{"compound": "Ga4Se3S", "space_group": "P6_3mc", "system": "-1.2% biaxial strain in the (0001) plane", "method": "HSE06+D3(BJ)", "volume [Å³ per atom]": 22.5}